First-principles data

compound & symmetry & case & method & result \\
\hline
cobalt manganite (CoMn2O4) & I41/amd & - & r²SCAN+U+rVV10 & B_0 161 GPa \\
NiMg5Nd & Cmcm & (100) surface plane, NSP calculation & DFT-r2SCAN & surface formation energy 1.0 J m⁻² \\
In2Sr2O5 & Pnma & - & DFT-r2SCAN & net magnetic moment μ 0.0 μ_B/atom \\
Ag3AsS4 & Pmn21 & - & DFT-HSE06 & calculated energy band gap 1.6 eV \\
CaBaSi & Pnma & - & DFT-r2SCAN & ρ 3.44 g/cm³; E_hull (compound itself excluded from the hull) -39 meV atom⁻¹; cohesive energy per atom 3.46 eV atom⁻¹ \\
Sn7Ga16AgO32 & Cm & - & DFT-r2SCAN & ΔH_f -1.8 eV atom⁻¹ \\
GaNiLa & P21/c & - & r²SCAN+rVV10 & net magnetic moment μ 0.0 μ_B/atom \\
TaHf7C8 & Fm-3m & - & DFT-r2SCAN & V/N 12 Å³ per atom \\